Simulation summary

1. intermetallic Mo2Ru3Ni (space group P3m1): PET-OMat-S (machine-learned potential) (remark: without LO-TO splitting) ω_max(Γ) 245 1/cm
2. fluorite-type SrCl2 (space group Fm-3m), -2.4% uniaxial strain along [110], other dimensions held: MACE-MPA-0+D3(BJ) (machine-learned potential) (remark: without LO-TO splitting) ω_max(Γ) 193 1/cm